Formula & Symmetry & Theory & Result \\
\hline
Heusler MgNi$_2$In & #225 & DFT (r2SCAN) & volume 14.3 Å³ per atom \\
gallium(II) oxide & #61 & DFT (r2SCAN) & shear modulus 49 GPa; Young's modulus 124 GPa \\